DFT results

PdAgSn [P4/nmm] by MACE-MPA-0 (machine-learned potential) (remark: without LO-TO splitting) → highest zone-center phonon frequency 153 cm-1
Ca₂N₂Br [C2/c], on the lattice of Ca2N2I by DFT (r2SCAN) → mean distance to the nearest neighbour 2.066 Å, mean distance from the Br site to its 6 nearest neighbours 3.276 Å
C₈H₁₂P₄ [P1̄] by HSE06+D3 → volume 12.9 Å³/atom
Ga₂NAs [R3m], +1.6% biaxial strain in the (0001) plane by DFT-PBEsol → density of states within about 0.2 eV of the Fermi level 0.129 states/eV per atom, energy relative to the unstrained cell 4.945 meV/atom, mean in-plane stress, positive in tension 2.855 GPa